Relaxed structures from a DFT study of O on As's site at the As core of the 30° Shockley partial in BAs (F-43m)

They can include metastable forms and reference structures, such as a clean host or a free molecule. Learned potentials proposed many of the starting structures, and made any amorphous part.

The defect in the dipole's cell (As287B288O, charge -2, net moment 1 μB), relaxed in r2SCAN:
576
Lattice="18.0959 -16.6167 0.8433 17.1672 16.6167 -0.6945 0 0 13.5337" pbc="T T T"
As 10.551 7.933 -0.267
B 12.523 8.625 -0.168
B 24.263 8.672 -0.214
B 14.553 3.089 -0.06
As 14.514 5.162 -0.115
As 20.399 5.187 -0.093
B 16.474 5.861 -0.092
B 22.338 5.892 -0.139
As 16.463 7.934 -0.104
As 22.325 7.959 -0.148
B 18.421 8.63 -0.1
As 12.545 10.711 -0.147
As 18.435 10.703 -0.076
B 14.522 11.394 -0.084
B 20.39 11.402 -0.095
As 18.507 2.415 -0.022
B 20.442 3.116 -0.048
As 14.572 13.47 -0.015
As 20.426 13.472 -0.038
B 16.546 14.166 0.01
B 12.709 0.312 0.08
B 18.593 0.342 0.064
B 22.656 -2.407 0.223
As 10.777 -0.426 0.162
B 10.951 -2.473 0.281
As 24.712 -5.859 0.38
B 9.035 -5.198 0.392
As 9.025 -3.128 0.392
As 26.688 -3.02 0.422
As 7.099 -5.89 0.496
B 26.683 -5.135 0.472
B 5.204 -2.442 0.612
B 28.708 -2.376 0.776
As 5.26 -0.362 0.792
B 3.347 0.34 0.857
As 34.766 -0.356 0.975
B 32.852 0.35 1.02
As 3.544 2.423 1.017
B 5.544 3.111 1.091
As 28.852 -0.296 1.157
As 5.591 5.184 1.163
B 29.113 3.186 1.295
As 29.138 5.236 1.32
B 7.58 5.84 1.317
B 25.251 5.925 1.44
As 25.241 7.976 1.444
B 9.565 8.651 1.389
As 9.611 2.332 1.5
As 27.179 2.526 1.486
As 11.551 5.149 1.496
As 23.321 5.203 1.539
As 13.513 7.935 1.54
As 21.433 2.425 1.644
B 11.581 3.066 1.565
B 23.358 3.135 1.581
As 17.466 5.173 1.609
B 13.518 5.854 1.558
B 19.414 5.869 1.598
As 19.397 7.937 1.587
B 15.479 8.625 1.583
B 21.343 8.631 1.558
As 15.495 10.702 1.609
As 21.346 10.694 1.579
B 17.459 11.394 1.626
B 21.532 0.352 1.727
As 15.566 2.406 1.655
B 17.512 3.103 1.656
As 17.5 13.468 1.69
B 19.455 14.167 1.682
B 17.748 -13.477 1.847
As 13.74 -0.368 1.78
As 19.6 -0.348 1.758
As 25.397 -0.293 1.752
B 9.775 0.28 1.846
B 15.67 0.335 1.755
As 15.79 -14.175 1.855
As 17.798 -11.405 1.908
B 19.761 -10.715 1.926
B 15.869 -7.947 1.944
As 15.854 -5.879 1.931
B 17.801 -5.186 1.921
As 11.928 -3.152 1.95
As 17.756 -3.115 1.87
B 13.847 -2.439 1.884
B 19.699 -2.42 1.868
B 13.915 -10.699 1.957
As 13.922 -8.637 1.973
As 19.781 -8.64 1.95
B 21.745 -7.952 1.993
As 21.74 -5.873 1.974
B 11.956 -5.213 1.986
B 23.702 -5.175 2.036
As 23.669 -3.094 1.965
B 25.62 -2.358 2.022
As 25.695 -8.674 2.139
B 10.025 -7.964 2.059
As 10.017 -5.91 2.057
As 27.678 -5.862 2.208
B 6.12 -5.235 2.219
B 8.052 -2.528 2.151
B 27.165 0.572 2.173
As 6.127 -3.183 2.265
B 29.664 -5.198 2.377
As 29.705 -3.116 2.452
B 31.709 -2.443 2.529
As 2.357 -0.357 2.516
B 6.231 0.335 2.49
As 8.041 -0.542 2.571
B 0.444 0.347 2.557
As 31.9 -0.357 2.698
B 30.024 0.348 2.777
As 6.522 2.391 2.789
As 30.078 2.452 2.927
B 28.168 5.929 3.031
B 8.563 3.018 3.098
B 26.206 3.293 3.137
As 8.571 5.125 3.061
As 26.206 5.298 3.129
As 10.551 7.942 3.118
B 10.548 5.843 3.152
B 22.341 5.879 3.244
As 22.322 7.941 3.235
B 12.526 8.631 3.218
B 24.267 8.632 3.17
As 12.543 10.718 3.241
As 12.62 2.39 3.3
As 24.324 2.463 3.277
B 14.57 3.098 3.325
B 20.447 3.11 3.334
As 14.522 5.17 3.269
As 20.401 5.18 3.289
B 16.478 5.863 3.291
As 16.464 7.936 3.279
B 18.419 8.627 3.284
As 18.429 10.699 3.308
B 14.52 11.397 3.305
B 20.381 11.39 3.289
As 20.408 13.462 3.347
B 18.611 0.342 3.441
B 24.36 0.371 3.39
As 18.511 2.413 3.36
As 14.564 13.473 3.377
B 16.537 14.166 3.402
As 18.695 -14.179 3.53
As 10.866 -0.389 3.537
As 16.677 -0.354 3.459
As 22.477 -0.335 3.458
B 12.779 0.32 3.467
B 14.847 -13.467 3.575
B 20.672 -13.48 3.554
As 14.881 -11.399 3.628
As 20.73 -11.407 3.621
B 16.831 -10.709 3.61
As 16.845 -8.639 3.632
B 18.799 -7.948 3.637
As 18.788 -5.877 3.623
B 14.875 -5.192 3.622
B 20.742 -5.186 3.645
As 14.836 -3.123 3.575
As 20.697 -3.113 3.587
B 10.937 -2.471 3.639
B 16.769 -2.425 3.55
B 22.643 -2.406 3.61
B 22.708 -10.725 3.684
As 11.004 -8.641 3.735
As 22.732 -8.643 3.703
B 12.949 -7.953 3.677
As 12.936 -5.894 3.666
B 24.708 -7.959 3.797
As 24.714 -5.86 3.763
B 9.055 -5.283 3.786
As 9.037 -3.251 3.78
As 26.702 -3.034 3.8
As 7.097 -5.93 3.88
B 26.689 -5.142 3.852
B 5.184 -2.461 3.996
B 27.227 0.568 3.997
B 28.735 -2.393 4.138
As 5.227 -0.361 4.139
B 3.333 0.349 4.22
As 34.736 -0.356 4.391
As 28.983 -0.318 4.418
B 32.818 0.349 4.437
As 3.539 2.432 4.397
B 5.547 3.11 4.473
As 5.591 5.186 4.546
B 29.131 3.195 4.645
As 27.21 2.518 4.716
As 29.144 5.24 4.693
B 7.58 5.846 4.705
B 9.565 8.656 4.777
As 9.637 2.349 4.885
B 11.602 3.078 4.948
As 11.56 5.158 4.88
As 23.318 5.201 4.933
B 13.526 5.859 4.942
B 25.249 5.921 4.855
As 13.516 7.937 4.924
As 25.241 7.968 4.853
B 21.343 8.626 4.94
As 25.523 -0.278 5.012
As 15.577 2.408 5.04
As 21.428 2.424 5.037
B 17.519 3.104 5.04
B 23.351 3.134 4.974
As 17.469 5.175 4.992
B 19.416 5.867 4.981
As 19.397 7.935 4.971
B 15.482 8.626 4.967
As 15.497 10.701 4.993
As 21.344 10.688 4.961
B 17.46 11.392 5.011
B 15.695 0.337 5.14
B 21.512 0.351 5.135
As 17.501 13.465 5.074
B 19.456 14.164 5.066
As 15.78 -14.175 5.249
B 17.74 -13.476 5.24
As 13.776 -0.366 5.166
As 19.59 -0.349 5.161
B 9.882 0.302 5.221
As 17.794 -11.404 5.295
B 13.92 -10.699 5.336
B 19.758 -10.712 5.313
As 19.78 -8.637 5.335
B 15.871 -7.947 5.327
As 15.857 -5.881 5.314
B 17.802 -5.187 5.305
As 11.927 -3.15 5.318
As 17.758 -3.116 5.255
As 23.681 -3.082 5.344
B 13.853 -2.439 5.259
B 19.699 -2.421 5.255
As 13.925 -8.64 5.355
B 21.746 -7.948 5.379
As 21.742 -5.868 5.358
B 11.958 -5.219 5.364
B 23.709 -5.168 5.417
B 25.645 -2.345 5.385
As 25.694 -8.669 5.525
B 10.032 -7.989 5.453
As 10.029 -5.949 5.45
B 8.069 -2.591 5.493
As 8.065 -0.566 5.505
As 27.675 -5.858 5.596
B 6.119 -5.248 5.598
As 6.124 -3.196 5.642
B 29.658 -5.191 5.767
As 29.693 -3.105 5.848
B 6.254 0.322 5.83
B 31.689 -2.435 5.922
As 2.378 -0.359 5.892
B 0.471 0.348 5.935
As 31.799 -0.343 6.117
B 29.851 0.383 6.202
As 6.537 2.384 6.164
As 30.028 2.467 6.319
As 8.574 5.125 6.444
B 28.177 5.906 6.417
B 8.577 3.016 6.484
B 26.266 3.121 6.511
As 26.241 5.205 6.509
B 10.552 5.843 6.536
As 10.553 7.941 6.502
B 22.336 5.883 6.63
As 22.321 7.946 6.621
B 12.528 8.63 6.6
B 24.261 8.65 6.554
As 12.546 10.715 6.622
B 24.51 0.383 6.74
As 12.629 2.394 6.685
As 18.507 2.414 6.747
As 24.345 2.444 6.654
B 14.576 3.1 6.71
B 20.442 3.113 6.721
As 14.526 5.173 6.654
As 20.397 5.182 6.675
B 16.481 5.865 6.676
As 16.466 7.937 6.664
B 18.422 8.628 6.669
As 18.431 10.7 6.693
B 14.523 11.396 6.685
B 20.384 11.391 6.673
As 20.415 13.463 6.729
As 22.557 -0.336 6.82
B 12.802 0.323 6.841
B 18.598 0.341 6.832
As 14.571 13.471 6.755
B 16.544 14.167 6.782
As 18.704 -14.178 6.913
B 20.677 -13.478 6.94
B 16.768 -2.427 6.932
As 10.901 -0.387 6.909
As 16.673 -0.354 6.851
B 14.822 -13.472 6.965
As 14.871 -11.401 7.015
As 20.732 -11.406 7.005
B 16.826 -10.711 6.997
As 16.843 -8.639 7.017
B 18.798 -7.948 7.022
As 12.938 -5.902 7.045
As 18.789 -5.875 7.007
B 14.875 -5.196 7.004
B 20.744 -5.183 7.029
As 14.837 -3.127 6.955
As 20.703 -3.108 6.97
B 10.95 -2.472 7.007
B 22.656 -2.407 6.991
B 22.71 -10.726 7.069
As 11.005 -8.659 7.126
As 22.733 -8.643 7.087
B 12.949 -7.962 7.058
As 24.711 -5.857 7.148
As 9.052 -3.255 7.143
B 24.707 -7.956 7.182
B 9.06 -5.286 7.155
B 26.683 -5.134 7.24
As 26.688 -3.019 7.19
As 7.097 -5.92 7.263
B 5.194 -2.466 7.377
B 28.707 -2.376 7.544
As 5.264 -0.369 7.52
B 3.358 0.344 7.593
As 34.761 -0.356 7.753
B 32.848 0.351 7.795
As 3.548 2.428 7.778
As 28.851 -0.295 7.926
B 5.554 3.098 7.854
As 5.595 5.179 7.927
B 29.112 3.186 8.066
As 29.138 5.236 8.093
B 7.581 5.843 8.089
B 25.251 5.923 8.211
As 25.242 7.973 8.217
B 9.566 8.652 8.159
As 9.644 2.342 8.271
As 27.178 2.526 8.255
B 11.601 3.076 8.332
As 11.561 5.156 8.264
As 23.321 5.203 8.309
B 13.525 5.859 8.326
As 13.516 7.938 8.309
B 21.346 8.633 8.326
As 21.352 10.697 8.346
As 15.571 2.407 8.429
As 21.433 2.425 8.413
B 17.516 3.104 8.427
B 23.357 3.134 8.35
As 17.468 5.175 8.378
B 19.416 5.87 8.367
As 19.399 7.939 8.356
B 15.482 8.628 8.352
As 15.498 10.704 8.378
B 17.463 11.396 8.396
As 8.075 -0.556 8.458
As 19.599 -0.348 8.529
As 25.396 -0.293 8.52
B 15.686 0.335 8.53
B 21.531 0.352 8.497
As 17.507 13.47 8.459
B 19.468 14.167 8.45
As 15.788 -14.175 8.626
B 17.746 -13.476 8.619
As 17.756 -3.115 8.639
B 13.856 -2.442 8.636
B 19.699 -2.42 8.637
As 13.764 -0.37 8.559
B 9.896 0.287 8.566
As 17.797 -11.404 8.678
B 13.915 -10.699 8.727
B 19.76 -10.714 8.697
As 13.922 -8.638 8.743
As 19.78 -8.639 8.72
B 15.869 -7.946 8.713
As 15.855 -5.879 8.7
As 21.739 -5.873 8.743
B 11.962 -5.222 8.739
B 17.801 -5.186 8.689
As 11.94 -3.162 8.687
As 23.668 -3.093 8.733
B 10.03 -7.977 8.835
B 21.745 -7.951 8.763
As 10.026 -5.93 8.835
B 23.702 -5.174 8.804
B 8.087 -2.547 8.83
B 25.62 -2.358 8.79
As 25.695 -8.671 8.908
B 27.164 0.572 8.942
As 27.678 -5.861 8.977
B 6.128 -5.234 8.982
As 6.148 -3.18 9.023
B 29.664 -5.198 9.146
As 29.706 -3.116 9.221
B 6.371 0.308 9.214
B 31.709 -2.443 9.298
As 2.402 -0.358 9.279
B 0.474 0.346 9.323
As 31.899 -0.357 9.47
B 30.024 0.348 9.548
As 6.552 2.374 9.539
As 30.079 2.452 9.697
As 8.572 5.115 9.826
B 28.167 5.933 9.805
B 8.562 3.004 9.866
B 26.206 3.294 9.907
As 26.206 5.3 9.9
B 10.544 5.834 9.92
As 10.551 7.937 9.887
B 24.27 8.649 9.94
As 24.324 2.464 10.046
As 14.517 5.165 10.039
B 22.343 5.886 10.013
As 16.465 7.936 10.048
As 22.328 7.953 10.004
B 12.524 8.628 9.986
As 12.543 10.716 10.009
As 12.606 2.375 10.072
As 18.512 2.415 10.13
B 14.56 3.092 10.097
B 20.448 3.113 10.103
As 20.404 5.184 10.058
B 16.476 5.863 10.061
B 18.423 8.633 10.052
As 18.439 10.705 10.077
B 14.521 11.396 10.072
B 20.394 11.405 10.056
As 14.568 13.473 10.144
As 20.437 13.476 10.113
As 16.674 -0.353 10.237
As 22.476 -0.335 10.226
B 12.755 0.309 10.232
B 18.609 0.343 10.215
B 24.36 0.372 10.158
B 16.544 14.167 10.169
As 18.705 -14.18 10.297
B 14.846 -13.466 10.345
B 20.684 -13.485 10.326
As 14.828 -3.122 10.343
B 16.764 -2.425 10.319
As 10.845 -0.427 10.275
As 14.88 -11.398 10.397
As 20.735 -11.411 10.388
B 16.831 -10.708 10.379
As 16.844 -8.638 10.401
B 12.947 -7.947 10.446
B 18.799 -7.948 10.406
As 12.933 -5.887 10.434
As 18.787 -5.876 10.391
B 14.872 -5.19 10.391
B 20.741 -5.185 10.413
As 20.696 -3.113 10.355
B 10.966 -2.487 10.358
B 22.642 -2.406 10.378
B 22.713 -10.731 10.451
As 11.002 -8.636 10.513
As 22.734 -8.647 10.47
As 24.714 -5.86 10.53
B 9.05 -5.238 10.539
As 9.055 -3.189 10.504
B 24.708 -7.959 10.566
As 7.106 -5.905 10.649
B 26.689 -5.142 10.62
As 26.702 -3.034 10.567
B 5.221 -2.444 10.762
B 27.226 0.568 10.766
B 28.734 -2.394 10.905
As 5.386 -0.368 10.918
B 3.437 0.338 10.967
As 34.756 -0.356 11.155
As 28.981 -0.319 11.186
B 32.83 0.348 11.202
As 3.569 2.422 11.16
B 5.569 3.095 11.236
As 5.602 5.176 11.308
B 29.131 3.195 11.413
As 27.211 2.518 11.484
As 29.145 5.241 11.462
B 7.584 5.842 11.471
B 9.565 8.654 11.543
As 9.526 2.2 11.643
As 11.526 5.109 11.646
B 25.25 5.93 11.623
As 25.241 7.981 11.622
B 11.529 2.996 11.713
B 23.352 3.138 11.741
As 23.319 5.206 11.7
B 13.503 5.832 11.708
B 19.42 5.877 11.748
As 13.505 7.921 11.691
As 19.408 7.951 11.738
B 15.476 8.618 11.734
B 21.36 8.657 11.707
As 21.378 10.736 11.727
As 25.523 -0.278 11.779
As 15.568 2.407 11.81
As 21.429 2.426 11.805
B 17.515 3.105 11.808
As 17.47 5.178 11.76
As 15.497 10.697 11.759
B 17.462 11.392 11.777
As 17.511 13.467 11.839
B 19.472 14.167 11.829
As 13.736 -0.366 11.943
As 19.59 -0.348 11.93
B 15.67 0.336 11.914
B 21.513 0.352 11.904
As 15.786 -14.176 12.015
B 17.747 -13.478 12.005
As 17.753 -3.115 12.024
B 13.839 -2.437 12.03
B 19.696 -2.42 12.023
O 8.473 -0.847 12.025
B 9.634 -0.043 11.952
As 17.797 -11.405 12.061
B 13.918 -10.695 12.105
B 19.762 -10.715 12.08
As 13.923 -8.634 12.124
As 19.781 -8.639 12.102
B 21.747 -7.95 12.145
B 15.869 -7.945 12.096
As 15.854 -5.878 12.083
As 21.743 -5.87 12.124
B 11.951 -5.203 12.133
B 17.799 -5.186 12.073
As 11.912 -3.139 12.088
As 23.681 -3.082 12.111
B 10.023 -7.956 12.224
As 10.012 -5.899 12.221
B 23.709 -5.169 12.184
B 25.645 -2.345 12.152
B 8.23 -2.247 12.193
As 25.696 -8.673 12.291
As 27.675 -5.86 12.363
B 6.17 -5.159 12.364
As 6.224 -3.059 12.407
B 29.657 -5.192 12.534
As 29.693 -3.105 12.615
As 2.426 -0.357 12.648
B 31.69 -2.436 12.687
B 0.503 0.345 12.691
B 6.083 0.403 12.691
As 31.804 -0.343 12.879
B 29.854 0.383 12.966
As 6.522 2.363 12.952
As 30.03 2.465 13.084
B 8.556 2.991 13.244
As 8.57 5.106 13.207
B 28.175 5.914 13.181
B 26.267 3.123 13.277
As 26.241 5.208 13.274
B 10.541 5.831 13.3
As 12.593 2.375 13.449
As 24.346 2.445 13.42
B 24.51 0.384 13.506
As 16.665 -0.353 13.616
As 22.558 -0.335 13.586
As 18.715 -14.18 13.675
B 14.824 -13.473 13.73
B 20.689 -13.486 13.702
As 14.825 -3.123 13.727
As 20.703 -3.108 13.735
B 16.76 -2.425 13.701
As 14.872 -11.401 13.78
As 20.738 -11.412 13.769
B 16.827 -10.711 13.762
B 22.714 -10.731 13.831
As 16.843 -8.639 13.783
B 12.945 -7.952 13.827
B 18.799 -7.948 13.788
As 12.93 -5.889 13.816
As 18.789 -5.875 13.773
B 14.87 -5.192 13.773
B 20.745 -5.183 13.795
As 11 -8.647 13.889
As 22.735 -8.647 13.852
B 24.708 -7.958 13.947
